{"formula": "CaRh4P3", "sg": "P4/mmm", "xc": "hybrid DFT (HSE06)", "electronic DOS in a window of about ±0.4 eV centered on the Fermi energy [states/eV per atom]": 0.266}
{"formula": "Co8WNbTa2", "sg": "P3m1", "case": "neutral Co vacancy (site 4 of 4), 36-site supercell", "xc": "DFT (r2SCAN)", "electronic DOS in a window of about ±0.4 eV centered on the Fermi energy [states/eV per atom]": 1.096, "spin polarization near EF [%]": -21.35, "net spin magnetic moment per cell [μB]": 41.8, "highest spin moment of any atom [μB]": 1.832}
{"formula": "BiAg3Se4", "sg": "I-42m", "case": "substitutional Hg on the Ag site (site 1 of 2), 1 out of 12", "xc": "HSE12s", "electronic DOS in a window of about ±0.4 eV centered on the Fermi energy [states/eV per atom]": 0.208}
{"formula": "GeSi6C", "sg": "Amm2", "case": "substitutional P on the Si site (next to 1 C), 1 out of 24", "xc": "hybrid DFT (HSE06)", "electronic DOS in a window of about ±0.4 eV centered on the Fermi energy [states/eV per atom]": 0.098}
{"formula": "AuPd5", "sg": "C2/m", "xc": "r2SCAN+SOC", "electronic DOS in a window of about ±0.4 eV centered on the Fermi energy [states/eV per atom]": 1.497}
{"formula": "ordered Hf0.5Ti1.5CN", "sg": "P4mm", "xc": "DFT (PBEsol)", "electronic DOS in a window of about ±0.4 eV centered on the Fermi energy [states/eV per atom]": 0.282}
{"formula": "Ti3ZrHf2N6", "sg": "P3m1", "case": "substitutional vanadium on the Hf site (site 2 of 2), 1 out of 8", "xc": "r2SCAN+D3(BJ)", "remark": "doubtful: the average over energy may be far from the value at the Fermi level itself, and can even change the other way", "electronic DOS in a window of about ±0.4 eV centered on the Fermi energy [states/eV per atom]": 0.329}
{"formula": "Y6Si2SbTe3", "sg": "P-1", "case": "neutral Te vacancy (site 2 of 2), 36-atom cell", "xc": "hybrid DFT (HSE06)", "electronic DOS in a window of about ±0.4 eV centered on the Fermi energy [states/eV per atom]": 0.260}
{"formula": "ScRhCu2", "sg": "P4/mmm", "case": "neutral Rh-on-Cu antisite, 32-atom cell", "xc": "DFT (PBEsol)", "electronic DOS in a window of about ±0.4 eV centered on the Fermi energy [states/eV per atom]": 0.186}
{"formula": "aluminum diboride", "sg": "P6/mmm", "case": "substitutional O on the B site, O doping level: 6.25%", "xc": "hybrid DFT (HSE06)", "electronic DOS in a window of about ±0.4 eV centered on the Fermi energy [states/eV per atom]": 0.108}
{"formula": "Hf3Zr2S6Te4", "sg": "P1", "case": "neutral S vacancy (site 4 of 6), 30-atom cell", "xc": "HSE06+D3(BJ)", "electronic DOS in a window of about ±0.4 eV centered on the Fermi energy [states/eV per atom]": 0.311}
{"formula": "MnGaGe", "sg": "P4/nmm", "case": "Sn substituting for Mn, 1 in 8", "xc": "DFT (PBEsol)", "electronic DOS in a window of about ±0.4 eV centered on the Fermi energy [states/eV per atom]": 0.619, "spin polarization near EF [%]": -32.70, "net spin magnetic moment per cell [μB]": 9.26, "highest spin moment of any atom [μB]": 2.068}
{"formula": "Nb5Se4", "sg": "I4/m", "xc": "GFN1-xTB (tight binding)", "electronic DOS in a window of about ±0.4 eV centered on the Fermi energy [states/eV per atom]": 1.429}
{"formula": "La6As2P3Se", "sg": "P-1", "case": "neutral interstitial H atom, 36-site supercell", "xc": "DFT (r2SCAN)", "electronic DOS in a window of about ±0.4 eV centered on the Fermi energy [states/eV per atom]": 0.183}
{"formula": "AgNiCo8", "sg": "P3m1", "case": "substitutional Pt on the Co site (site 5 of 8), Pt doping level: 12.5%", "xc": "DFT (PBEsol)", "electronic DOS in a window of about ±0.4 eV centered on the Fermi energy [states/eV per atom]": 0.929, "spin polarization near EF [%]": -59.69, "net spin magnetic moment per cell [μB]": 12.74, "highest spin moment of any atom [μB]": 1.832}
{"formula": "ordered W0.75Mo0.25Ge0.5Si1.5", "sg": "C2/m", "case": "substitutional Ga on the Si site (next to 3 Mo, 5 Si and 2 W), 1 out of 18", "xc": "OFR2", "electronic DOS in a window of about ±0.4 eV centered on the Fermi energy [states/eV per atom]": 0.192}
{"formula": "Pt2HfMgSr", "sg": "I-4m2", "case": "substitutional Pd on the Pt site, 1 out of 10", "xc": "DFT (PBEsol)", "electronic DOS in a window of about ±0.4 eV centered on the Fermi energy [states/eV per atom]": 0.679}
{"formula": "Ni3Sb", "sg": "Pm-3n", "xc": "TM", "remark": "doubtful: the average over energy may be far from the value at the Fermi level itself, and can even change the other way", "electronic DOS in a window of about ±0.4 eV centered on the Fermi energy [states/eV per atom]": 1.163}
{"formula": "Pt3Fe", "sg": "P4/mmm", "case": "substitutional Nb on the Fe site, 1 out of 8", "xc": "DFT (PBEsol)", "electronic DOS in a window of about ±0.4 eV centered on the Fermi energy [states/eV per atom]": 0.909, "spin polarization near EF [%]": -4.23, "net spin magnetic moment per cell [μB]": 4.768, "highest spin moment of any atom [μB]": 3.330}
{"formula": "Ru6Nb2B", "sg": "Fm-3m", "case": "substitutional Ti on the Nb site, 1 out of 8", "xc": "hybrid DFT (HSE06)", "remark": "doubtful: the average over energy may be far from the value at the Fermi level itself, and can even change the other way", "electronic DOS in a window of about ±0.4 eV centered on the Fermi energy [states/eV per atom]": 0.408}
{"formula": "ZnPd4Ti4", "sg": "I4/mmm", "case": "neutral Pd vacancy, 27-site supercell", "xc": "DFT (PBEsol)", "electronic DOS in a window of about ±0.4 eV centered on the Fermi energy [states/eV per atom]": 0.967}
{"formula": "Al8La3Sr", "sg": "P3m1", "case": "substitutional Si on the Al site (site 1 of 4), 1 out of 24", "xc": "DFT (PBEsol)", "electronic DOS in a window of about ±0.4 eV centered on the Fermi energy [states/eV per atom]": 0.591}
{"formula": "Co3Si", "sg": "I4/mcm", "case": "Zn substituting for Si, 1 in 8", "xc": "hybrid DFT (HSE06)", "remark": "doubtful: the run may have ended in a false, metastable or unconverged electronic or spin state", "electronic DOS in a window of about ±0.4 eV centered on the Fermi energy [states/eV per atom]": 0.240, "spin polarization near EF [%]": -7.55, "net spin magnetic moment per cell [μB]": 37.67, "highest spin moment of any atom [μB]": 1.788}
{"formula": "SnHgLa4Ag2", "sg": "Pmmm", "case": "substitutional Cd on the Ag site (site 2 of 2), Cd doping level: 12.5%", "xc": "hybrid DFT (HSE06)", "electronic DOS in a window of about ±0.4 eV centered on the Fermi energy [states/eV per atom]": 0.744}